DFT results

| crystal | space group | theory | result |
|---|---|---|---|
| Ba1 Rh2 Sb1 Sn1 | P4/nmm | r²SCAN | occupation n_5p per Ba atom 6.0; band center ε_5p − E_F of occupied Ba states -13.29 eV; occupation n_4d per Rh atom 8.6; band center ε_4d − E_F of occupied Rh states -2.32 eV; occupation n_5s per Sn atom 1.5; band center ε_5s − E_F of occupied Sn states -7.52 eV |
| Sb1 Se2 Ti2 | R3̄m | r²SCAN+rVV10 | minimum Ti–Se interatomic distance 2.52 Å; minimum Ti–Sb interatomic distance 2.85 Å |
| B2 ThSb | - | r²SCAN+rVV10 | calculated bandgap energy 0.0 eV |
| La5 Sb1 Se4 | Immm | HSE06 | calculated bandgap energy 0.0 eV |